Calculated properties

| formula | symmetry | theory | theoretical optical absorption edge minus bandgap [eV] | birefringence (λ = 589 nm) | index of refraction at 589 nm |
|---|---|---|---|---|---|
| trigonal W$_{15}$Te$_{6}$Se$_{10}$S$_{14}$ | P3, No. 143 | an independent-particle absorption spectrum (r2SCAN, shifted to HSE06's gap) | 0.00 | 1.158 | 4.28 |